* (101)-oriented α-cristobalite SiO$_2$ with surface concentrations of 2.4 × 10¹⁴ OSi(CH3)3/cm² and 2.4 × 10¹⁴ OH/cm², C atom (in C5H2F6O2; bonded to 3 F and C; one of 2 alike) of reacted hexafluoroacetylacetone (enol) (turned into C6H5F6O2 (with CH3 from the slab, on Si)), coverage 0.61 × 10¹⁴ cm⁻²: PBEsol ΔSCF on r2SCAN+rVV10 geometries (remark: not checked against measurements; one of several forms of this termination; other products may be lower) core-level C 1s binding-energy shift (relative to C bonded to 3 F and C in gaseous Hhfac, 1.32, 1.34, 1.35 and 1.54 Å from its heavy neighbours) -1.55 eV
* gaseous GaCl(OH2), name: aquachlorogallium: CCSD(T)//ωB97X-D3(BJ) (remark: not checked against measurements) vertical ionization energy 9.44 eV, adiabatic ionization energy 8.67 eV, adiabatic electron affinity (the anion is in loosely held pieces) 0.33 eV, anion vertical detachment energy (the anion is in loosely held pieces) 0.76 eV
* 2L HfSe$_2$ with antiparallel AbC-AcB stacking order, ε$_{xx}$ = ε$_{yy}$ = -2%, atomic planes listed from the bottom, A/B/C for anions and a/b/c for cations: HSE06 on r2SCAN+rVV10 geometries (remark: not checked against measurements) mean electrostatic potential at the upper layer's atoms minus the lower's 52.6 mV
* +2 charged peroxide defect (self-trapped holes) in melt-quenched amorphous InGaZnO$_4$ (3 K/ps), charge +2, as a peroxide ion, with O bonded to In at 2.16 Å, Zn at 2.29 Å, In at 2.42 Å, and O bonded to Ga at 2.03 Å, Zn at 2.06 Å: r²SCAN (remark: a learned potential made the glass) O-O bond length 1.481 Å, highest harmonic wavenumber of the defect's atoms, with the host held 855 cm-1, mean Bader charge of that O -0.70 e
* Cu$_2$GeS$_3$ (copper germanium sulphide) (Imm2, No. 44), r2SCAN-relaxed structure, a < c < b: r2SCAN+SOC (remark: its Fermi surface is small, so slight doping could change this greatly; it has a gap, or nearly one, in some functional, so may be no metal) ballistic conductance per area (across the (001) plane) 0.00858 ×10¹⁵ S/m², ballistic conductance per area (across the (100) plane) 0.0169 ×10¹⁵ S/m², ballistic conductance per area (across the (010) plane) 0.00590 ×10¹⁵ S/m², ballistic conductance per area (across the (110) plane) 0.0162 ×10¹⁵ S/m², ballistic conductance per area (across the (101) plane) 0.0148 ×10¹⁵ S/m², ballistic conductance per area (across the (011) plane) 0.00838 ×10¹⁵ S/m²
* clean TiN(100) surface, bis(ethylbenzene)molybdenum adsorbed on a full inhibitor layer of pyridine (bound by pyridine → C5H4N* + ½ H2; 4.5 per nm²), less one molecule per cell,, surface cell area 1.78 nm²: transition-state theory on optB88-vdW//r2SCAN+rVV10 (remark: not checked against measurements; a structure isn't fully relaxed; with estimated vibrations) log10 of the rate constant of molecular desorption in s⁻¹ (150 °C) 9.2, log10 of the rate constant of molecular desorption in s⁻¹ (250 °C) 11.0, log10 of the rate constant of molecular desorption in s⁻¹ (350 °C) 12.1
* hydrogen-terminated Si(001)-2×1 surface with one germanium atom on the nearest equivalent top-layer site that is not bonded to the reacting site, reaction H* + H* → H2(g) (recombinative desorption) at neighbouring atoms of two dimers in one row (Si-H and Si-H), 2.36 nm² supercell: ωB97M-V//r2SCAN+rVV10 (remark: r2SCAN+rVV10 missed its lab check on barriers) activation barrier 2.84 eV, reverse barrier (from the adsorbed products) 0.18 eV, overall barrier (largest rise from any state to a later one, desorption included) 2.84 eV
* isolated neutral Sn–Ir diatomic system, collision: head-on, energy: CM frame, electronic state: lowest found: scalar-relativistic CCSD(T) (remark: not checked against measurements; lacks spin-orbit coupling, which matters here) distance of closest approach (at 1 eV) 1.908 Å, distance of closest approach (at 3 eV) 1.850 Å, distance of closest approach (at 10 eV) 1.711 Å, distance of closest approach (at 30 eV) 1.513 Å, distance of closest approach (at 100 eV) 1.254 Å, distance of closest approach (at 300 eV) 1.004 Å
* otherwise H-covered GaN(0001), with one Al atom in the nearest like top site that isn't bonded to the site, reaction CH3* + H* → CH4(g) (recombinative desorption) at two neighbouring top atoms (Ga-CH3 and Ga-H), H on three top atoms in four, 1.05 nm² cell: r2SCAN+rVV10 (remark: not checked against measurements) reaction energy (to the separated products) 2.11 eV, reaction energy (to the adsorbed products, before desorption) 2.02 eV, desorption energy of the gaseous product 0.09 eV
* reaction Ru(cyclo[C(C(CH3)2)CHCHC(CH3)CHCH])(tmm)* → Ru(tmm)* + cyclo[C(C(CH3)2)CHCHC(CH3)CHCH]* on Ru(0001), tmm: trimethylenemethane: rev-vdW-DF2 Ru-C distance in the transition state (breaking bond) 3.40 Å, magnitude of the transition state's imaginary frequency (rigid slab) 52 cm-1, net Bader charge on the adsorbate in the transition state -0.96 e, zero-point correction to the forward barrier -0.04 eV
* W native oxide, modeled as a-WO$_3$ with 4.1 OH/nm², reaction MoO2Cl2 → MoO2Cl* + Cl*, surface cell area 1.46 nm²: HSE06-D3(BJ)//r2SCAN+rVV10 (remark: r2SCAN+rVV10 missed its lab check on barriers; one patch of a glass that a learned potential made; the saddle may be that of another motion) activation barrier (from the adsorbed state) 0.45 eV, transition-state energy (relative to the separated reactants) -0.42 eV
* exchange reaction Nb(CH$_3$)$_3$Cl$_2$(g) + Si$_2$H$_6$(g) → NbH(CH$_3$)$_3$Cl(g) + SiH$_3$SiH$_2$Cl(g): transition-state theory with Eckart tunneling on PW6B95-D3(BJ)//ωB97X-D3(BJ) (remark: not checked against measurements) log10 of the rate constant in cm³ molecule⁻¹ s⁻¹ (100 °C, high-pressure limit) -27.8, log10 of the rate constant in cm³ molecule⁻¹ s⁻¹ (200 °C, high-pressure limit) -25.0, log10 of the rate constant in cm³ molecule⁻¹ s⁻¹ (300 °C, high-pressure limit) -23.1, log10 of the rate constant in cm³ molecule⁻¹ s⁻¹ (400 °C, high-pressure limit) -21.7